First-principles data

According to r2SCAN meta-GGA, the (100) surface of MnNi7 [Fm-3m] has a surface energy γ of 2.48 J/m².
At the r2SCAN meta-GGA level, a (0001) slab of Ni$_{3}$TeO$_{6}$ [R3, #146] shows a surface energy γ of 0.95 J/m².
According to r2SCAN meta-GGA, a (110) slab of calcium beryllium telluride CaBeTe$_{2}$ [I$\bar{4}$2d, #122] has a surface energy γ of 0.28 J/m².
At the r2SCAN meta-GGA level, the (100) surface of Sc4GeSe3 [I4/mmm] shows a surface energy γ of 0.61 J/m².
At the r2SCAN meta-GGA level, a (01$\bar{1}$8) slab of titanium niobium carbide TiNb$_{2}$C$_{2}$ [R$\bar{3}$m, #166] shows a surface energy γ of 2.45 J/m².
According to r2SCAN meta-GGA, the (101) surface of Ag2CdSiSe2S2 [C2] has a surface energy γ of 0.39 J/m².
According to r2SCAN meta-GGA, a (10$\bar{1}$1) slab of Ca-Sc-Ni compound CaSc$_{3}$Ni$_{8}$ [R3m, #160] (spin-unpolarized) has a surface energy γ of 1.75 J/m².
At the r2SCAN meta-GGA level, a (210) slab of Mg-Ir-Al compound Mg$_{2}$IrAl [F$\bar{4}$3m, #216] (remark: perhaps lowered by a distortion) shows a surface energy γ of 1.09 J/m².
According to r2SCAN meta-GGA, a (104) slab of terbium manganese germanide TbMn$_{2}$Ge$_{2}$ [I4/mmm, #139] has a surface energy γ of 1.21 J/m².
According to r2SCAN meta-GGA, a (0001) slab of scandium cobalt germanide ScCo$_{6}$Ge$_{6}$ [P6/mmm, #191] has a surface energy γ of 1.69 J/m².
At the r2SCAN+rVV10 level, a (110) slab of Ag$_{3}$AsSe$_{4}$ [Pmn2$_{1}$, #31] shows a surface energy γ of 0.35 J/m².
At the r2SCAN meta-GGA level, the (221) surface of Mn3Fe [P4/mmm] shows a surface energy γ of 2.04 J/m².
At the r2SCAN meta-GGA level, the (001) surface of Rh2O3 [Pbcn] shows a surface energy γ of 1.89 J/m².
According to r2SCAN+rVV10, the (101) surface of BiAlTeCl4 [I-4] (another cut) has a surface energy γ of 0.24 J/m².
According to r2SCAN meta-GGA, a (102) slab of SrMnAsF [P4/nmm, #129] has a surface energy γ of 0.68 J/m².
At the r2SCAN+rVV10 level, the (0001) surface of La3ScO6 [R-3] (remark: perhaps lowered by a distortion) shows a surface energy γ of 1.19 J/m².
According to r2SCAN+rVV10, a (112) slab of PbGeS$_{2}$ [Pmc2$_{1}$, #26] has a surface energy γ of 0.49 J/m².
According to r2SCAN meta-GGA, the (01-1) surface of Fe4Ni3 [P-1] has a surface energy γ of 2.45 J/m².
At the r2SCAN meta-GGA level, a (112) slab of copper zinc tin sulfide Cu$_{2}$ZnSnS$_{4}$ [I$\bar{4}$2m, #121] (remark: may be polar) shows a surface energy γ of 0.52 J/m².
According to r2SCAN+U, a (211) slab of beryllium rhodium oxide BeRh$_{2}$O$_{4}$ [Pnma, #62] (remark: may be polar) has a surface energy γ of 2.10 J/m².
According to r2SCAN meta-GGA, the (31-1) surface of SnNb2O6 [C2/c] has a surface energy γ of 0.70 J/m².
At the r2SCAN meta-GGA level, the (211) surface of MgZr2Ga2 [P4/mbm] shows a surface energy γ of 1.75 J/m².
At the r2SCAN meta-GGA level, a (010) slab of Au(NO$_{2}$)(NO$_{3}$)$_{4}$ [P2$_{1}$/c, #14] shows a surface energy γ of 0.12 J/m².
At the r2SCAN meta-GGA level, a (10$\bar{1}$7) slab of Mg-Al compound Mg$_{6}$Al$_{7}$ [R$\bar{3}$m, #166] shows a surface energy γ of 0.82 J/m².